| crystal | case | functional | remark | result |
|---|---|---|---|---|
| Ti-segregated W(001)/TiN(001) coincidence interface | substituting on the most compressed W site, one solute atom per 0.80 nm², matched at 8:9 surface cells, rotated by 45°, TiN strained by -0.2% and -0.2% | r2SCAN | not checked against measurements; an idealized interface, with no sites tried inside the TiN | segregation energy from a substitutional site in bulk W (negative if bound) -0.34 eV |
| Ru at the Σ3 (111)[1-10] symmetric tilt grain boundary in bcc W | one solute atom per 0.70 nm² | RPBE | the same calculation in r2SCAN missed its lab check | segregation energy from a substitutional site in bulk W (negative if bound) (most stable site) -1.40 eV |